IrNi7Ge4 [P-3m1] by hybrid DFT (HSE06) => density of states within about 0.4 eV of the Fermi level 0.371 states/eV per atom
La3Sc3P2As3Sb [Cm] by DFT (PBEsol) => density of states within about 0.4 eV of the Fermi level 0.199 states/eV per atom
HfNbMo2S8 [P-6m2] by vdW-DF3-opt1 => density of states within about 0.4 eV of the Fermi level 0.291 states/eV per atom
SnVPt2Se8 [P2/m] by hybrid DFT (HSE06) => density of states within about 0.4 eV of the Fermi level 0.214 states/eV per atom, spin polarisation near the Fermi level 32.76 %, largest spin moment on one atom 1.846 μB
HfCoGe [Pnma] by AM05 => density of states within about 0.4 eV of the Fermi level 0.693 states/eV per atom
Ta2MoSi2C5 [P3m1], P3m1 ordered phase, 21% dissimilar pairs by rMS-RPBEl => density of states within about 0.4 eV of the Fermi level 0.394 states/eV per atom
PdPt3Si4 [Pm] by rMS-RPBEl => density of states within about 0.4 eV of the Fermi level 0.251 states/eV per atom
Ir2Rh4Al3Ga3 [Pmmm], uniaxial strain ε = +1.6% along [100] by r²SCAN+SOC (remark: doubtful: the average over energy may be far from the value at the Fermi level itself, and can even change the other way) => density of states within about 0.4 eV of the Fermi level 0.325 states/eV per atom